ScAl2N3 (#8), C atom occupying a N lattice site (site 2 of 6), 16.7% C doping / WC (remark: doubtful) / total spin moment m_s of the cell 0.190 Bohr magnetons / maximum site-projected spin moment 0.068 Bohr magnetons